{"formula": "MoO3 on PtO2", "xc": "r²SCAN+rVV10 with HSE06 band edges", "remark": "this method failed a lab check: barrier for holes", "VBO (PtO2 relative to MoO3) [eV]": 1.255}
{"formula": "HoN(100) [Fm-3m] with a Ta2Se(001) [P4/nmm] overlayer", "xc": "r²SCAN+rVV10 with HSE06 band edges", "remark": "this method failed a lab check: a barrier's change between two metals on one substrate; 4f levels left out", "E_c − E_F at the interface [eV]": 0.43, "E_F − E_v at the interface [eV]": 0.40}
{"formula": "Cs2S(001) [Pnma]/CaMg2N2(10-11) [P-3m1]", "xc": "r²SCAN+rVV10 with HSE06 band edges", "VBO (Cs2S relative to CaMg2N2) [eV]": -0.88, "CBO (Cs2S relative to CaMg2N2) [eV]": -0.97}
{"formula": "interface of GaAs1−xSbx (x = 0.4375) with Al0.9375Ga0.0625As0.5Sb0.5 grown on InP(001)", "xc": "HSE06+SOC", "CBO (Al0.9375Ga0.0625As0.5Sb0.5 relative to GaAs0.5625Sb0.4375) [eV]": 0.461, "VBO (GaAs0.5625Sb0.4375 relative to Al0.9375Ga0.0625As0.5Sb0.5) [eV]": 0.416, "calculated bandgap of GaAs0.5625Sb0.4375 [eV]": 0.690, "calculated bandgap of Al0.9375Ga0.0625As0.5Sb0.5 [eV]": 1.567}